Li1 Mo4 Nd2 O16 Tl1 [C2/c], vacancy on the Mo sublattice (V_Mo), Wyckoff site 8f, x = 0.01, y = 0.25, z = 0.65 by r2SCAN with HSE06 band edges (remark: 4f levels left out) -> transition level ε(-2/-1) measured from the VBM 1.76 eV, transition level ε(-2/-1) measured down from the CBM 2.06 eV, transition level ε(-3/-2) measured from the VBM 1.99 eV, transition level ε(-3/-2) measured down from the CBM 1.82 eV
clinoenstatite (MgSiO3) [P21/c], (110) surface, ending in 2 O over 2 Mg by r2SCAN -> calculated surface bandgap Eg 4.96 eV
BiSe₂ (bismuth diselenide) [C2/m], Br replacing Se (Br_Se), 4i site at (0.35, 0, 0.39) by r2SCAN+rVV10 with HSE06 band edges -> transition level ε(0/+1) measured from the VBM 1.03 eV, transition level ε(0/+1) measured down from the CBM 0.00 eV
LiClO4·3H2O [P63mc], (10-10) surface, ending in half a plane of Li over 2 H, from the bulk band edges by HSE06 -> E_vac − E_VBM 8.80 eV
C1 Ga6 Ta10 (10-11) [P-31m], top layer a half layer of Ta₂C, then TaGa by r2SCAN -> workfunction 3.98 eV
Ruddlesden-Popper Ba2SnO4 [I4/mmm], N on O's site, site 4c at 0 0.5 0 by r2SCAN with HSE06 band edges -> 0–0 transition energy for hole capture starting from charge state -1 2.30 eV, relaxation energy for hole capture in charge state -1 0.84 eV, mean phonon energy ħω for hole capture at q = -1 45 meV, Huang–Rhys factor (lower bound) for hole capture in the -1 charge state 18.5, classical energy barrier for hole capture by multiphonon emission at charge -1 0.64 eV, vertical emission energy for radiative hole capture by the -1 state 1.46 eV
Lu1 Mo1 O4 [C2/c] by r2SCAN+U -> calculated smallest direct gap 1.29 eV
orthorhombic perovskite lanthanum scandate (010), top layer a half layer of LaO, then O, from the bulk band edges by HSE06 -> CBM depth below vacuum -0.63 eV
Al4SnO7 [Pmn21], Al on Sn's site by HSE06 -> transition level ε(0/+1) measured from the VBM 3.07 eV, transition level ε(0/+1) measured down from the CBM 1.60 eV, transition level ε(-1/0) measured from the VBM 4.32 eV, transition level ε(-1/0) measured down from the CBM 0.35 eV
InSiTe3 [P-31m], (10-11) surface, ending in Te over In by r2SCAN+rVV10 -> surface formation energy 0.33 J/m2
Ag2 Cr2 Mn1 Se6 (13-1) [C2/m], top layer AgSe₃, then MnCr₂, from the bulk band edges by r2SCAN -> E_vac − E_VBM 5.33 eV
C15 ScIr2 [Fd-3m], (110) surface, ending in half a plane of Ir over ScIr by r2SCAN -> mean of the two principal surface stresses (tension positive) 2.5 N/m
Cu2BeSnS4 [I-42m], Mg on Cu's site, in the growth that favours it most by r2SCAN with HSE06 band edges (remark: further charges may be stable) -> ΔEf(q = +1) with the Fermi energy at the VBM 0.07 eV, ΔEf(q = 0) with the Fermi energy at the VBM 1.20 eV
Ba3Ga4O9 [P-1], (010) surface, ending in Ba over O, from the bulk band edges by HSE06 -> E_vac − E_VBM 5.20 eV
Bi1 In1 S3 [Pnma], Bi-on-In antisite (Bi_In) by r2SCAN+rVV10 with HSE06 band edges (remark: further charges may be stable) -> zero-phonon line for electron capture in charge state +1 1.59 eV, dFC (electron capture, initial charge state +1) 0.26 eV, mean energy of the phonons coupled to electron capture by a center of charge +1 32 meV, lower bound on the Huang–Rhys factor S for electron capture in charge state +1 8.3, classical activation energy for non-radiative electron capture by a centre of charge +1 1.68 eV, peak photon energy emitted if electron capture by the +1 charge state is radiative 1.32 eV
Co1 Fe3 Si4 (01-12) [R3], top layer Si, then FeSi and Fe and, on the other side, top layer Si, then FeSi and Co by r2SCAN -> average surface energy 2.16 J/m2, azimuthally averaged mean surface stress (tensile > 0) 1.6 N/m